Computed values

r²SCAN predicts that S-doped SnO₂ (P42/mnm, 3.12% of O sites substituted, 1.7×10²¹ cm⁻³) (periodic array of neutral dopants, at the undoped r2SCAN lattice, site symmetry m) (remark: not checked against measurements; another form is close in energy, and other methods may prefer it) has an average S nearest-neighbor distance of 2.328 Å, a shortest S nearest-neighbor distance of 2.311 Å, a longest bond length around S of 2.337 Å, a distance of S from the ideal lattice position of 0.48 Å, a mean radius R_1 of the replaced atom's first coordination shell in the dopant-free host of 2.064 Å and a mean lattice strain Δa/a on cell relaxation of 0.735 %.
r²SCAN gives S-doped SnO₂ (P42/mnm, 2.08% of O sites substituted, 1.1×10²¹ cm⁻³) (periodic array of neutral dopants, at the undoped r2SCAN lattice, site symmetry m) (remark: not checked against measurements; another form is close in energy, and other methods may prefer it) an average S nearest-neighbor distance of 2.327 Å, a shortest S nearest-neighbor distance of 2.303 Å, a longest bond length around S of 2.339 Å, a distance of S from the ideal lattice position of 0.47 Å, a mean radius R_1 of the replaced atom's first coordination shell in the dopant-free host of 2.064 Å and a mean lattice strain Δa/a on cell relaxation of 0.495 %.